First-principles data

Within r2SCAN, nickel osmium phosphide (Ni$_{11}$OsP$_{4}$) [No. 1] is found to have a net magnetic moment μ of 0.0 μ_B/atom.

K$_{3}$TlNbO$_{3}$F$_{3}$ [No. 99] was studied in r²SCAN+rVV10, where its net magnetic moment μ equals 0.0 μ_B/atom.

Zr$_{4}$C$_{3}$Te$_{2}$ [No. 194] was studied in r2SCAN, where its net magnetic moment μ equals 0.0 μ_B/atom.

HfSnB [R-3m] was studied in r2SCAN, where its net magnetic moment μ equals 0.0 μ_B/atom.

Within HSE06, lutetium uranium oxide (LuUO$_{4}$) [No. 141] is found to have a net magnetic moment μ of 0.2 μ_B/atom.

Within r²SCAN+rVV10, actinium protactinium carbide (AcPaC$_{2}$) [No. 166] is found to have a net magnetic moment μ of 0.0 μ_B/atom.

Within r2SCAN, Ti4Os2O [Fd-3m] is found to have a net magnetic moment μ of 0.0 μ_B/atom.

barium tantalum rhenium oxide (BaTaReO$_{7}$) [No. 148] was studied in r2SCAN, where its net magnetic moment μ equals 0.0 μ_B/atom.

IrInSn [F-43m] was studied in r²SCAN+rVV10, where its net magnetic moment μ equals 0.0 μ_B/atom.

intermetallic HfTa [No. 129] was studied in r2SCAN, where its net magnetic moment μ equals 0.0 μ_B/atom.

bismuth rhodium selenide (BiRhSe) [No. 198] was studied in r²SCAN+rVV10, where its net magnetic moment μ equals 0.0 μ_B/atom.

copper rhenium oxide (Cu$_{5}$Re$_{2}$O$_{10}$) [No. 2] was studied in r2SCAN, where its net magnetic moment μ equals 0.1 μ_B/atom.

Ba3Ho2O5Cl2 [I4/mmm] was studied in r2SCAN (remark: 4f moments left out), where its net magnetic moment μ equals 0.0 μ_B/atom.

Within r²SCAN+U+rVV10, lead titanium oxide (Pb$_{2}$Ti$_{5}$O$_{12}$) [No. 11] is found to have a net magnetic moment μ of 0.0 μ_B/atom.

gallium aluminum selenide (GaAlSe$_{3}$) [No. 141] was studied in r²SCAN+rVV10, where its net magnetic moment μ equals 0.0 μ_B/atom.

ScAlN2 [R-3m] was studied in HSE06, where its net magnetic moment μ equals 0.0 μ_B/atom.

Within r2SCAN, tantalum tungsten rhenium boride (Ta$_{4}$WReB$_{4}$) [No. 83] is found to have a net magnetic moment μ of 0.0 μ_B/atom.

rubidium lanthanum indium telluride (RbLa$_{4}$InTe$_{4}$) [No. 164] was studied in r²SCAN+rVV10, where its net magnetic moment μ equals 0.0 μ_B/atom.

ThMn2SiC [Cmcm] was studied in SCAN, where its net magnetic moment μ equals 0.0 μ_B/atom.

Within r²SCAN+rVV10, copper aluminum ditelluride (CuAlTe$_{2}$) [No. 115] is found to have a net magnetic moment μ of 0.0 μ_B/atom.

ordered Ba$_{0.2}$Sr$_{0.8}$O [No. 166] was studied in r2SCAN, where its net magnetic moment μ equals 0.0 μ_B/atom.

Within r2SCAN, molybdenum platinum silicide (MoPt$_{5}$Si) [No. 123] is found to have a net magnetic moment μ of 0.2 μ_B/atom.

lanthanum platinum boride (La$_{5}$Pt$_{14}$B$_{6}$) [No. 123] was studied in r2SCAN, where its net magnetic moment μ equals 0.0 μ_B/atom.

intermetallic Nd$_{2}$MgCu$_{2}$ [No. 127] was studied in r2SCAN (remark: 4f moments left out), where its net magnetic moment μ equals 0.0 μ_B/atom.

potassium disilicate (K$_{2}$Si$_{2}$O$_{5}$) [No. 67] was studied in r2SCAN, where its net magnetic moment μ equals 0.0 μ_B/atom.

yttrium platinum germanide (Y$_{3}$Pt$_{4}$Ge$_{6}$) [No. 11] was studied in r2SCAN, where its net magnetic moment μ equals 0.0 μ_B/atom.

Within r2SCAN, Ba2HgO3 [Immm] is found to have a net magnetic moment μ of 0.0 μ_B/atom.

Within r²SCAN+rVV10, cesium barium titanium oxide (Cs$_{2}$Ba$_{25}$Ti$_{2}$O$_{28}$) [No. 99] is found to have a net magnetic moment μ of 0.0 μ_B/atom.

Within r2SCAN, intermetallic MgCrPt$_{2}$ [No. 123] is found to have a net magnetic moment μ of 0.0 μ_B/atom.

majindeite (Mg$_{2}$Mo$_{3}$O$_{8}$) was studied in r²SCAN+U+rVV10, where its net magnetic moment μ equals 0.0 μ_B/atom.

Within HSE06, K$_{2}$Mg$_{2}$AsP [No. 51] is found to have a net magnetic moment μ of 0.0 μ_B/atom.

La3AlO6 [Cmc21] was studied in r2SCAN, where its net magnetic moment μ equals 0.0 μ_B/atom.